DFT results

r²SCAN+U run on MnCoO4 [C2/c] finished: incompressibility = 113 GPa
r²SCAN run on SnAuMgLa [F-43m] finished: average partial charge on lanthanum by Bader partitioning = 1.44 e, average partial charge on magnesium by Bader partitioning = 1.49 e, average partial charge on gold by Bader partitioning = -1.44 e, average partial charge on tin by Bader partitioning = -1.49 e
r²SCAN+rVV10 run on BaAgBiSe3 [P21/m] finished: Pugh's ratio B/G = 1.94, compressional wave velocity = 3.26 km/s, S-wave velocity VS = 1.80 km/s, mean sound velocity vm = 2.01 km/s, T_Debye = 195 K, κ_min = 0.41 W/m-K
r²SCAN+rVV10 run on C2H7BF4N4O [P21/c] finished: ΔEf = -1.2 eV per atom